DFT results

According to r2SCAN+rVV10//rev-vdW-DF2, the Al(C₂H₅)₃* + RuF₅* → Al(C₂H₅)₃F* + RuF₄* step on the (110) surface of RuAl with mixed Al/Ru termination (remark: this method puts whole depositions too far uphill; a bond is so stretched that an adsorbate may be little more than its pieces; the energy of spin polarization is rev-vdW-DF2's; the slab's lower magnetic state isn't used) has a reaction energy with each species adsorbed separately of -1.30 eV.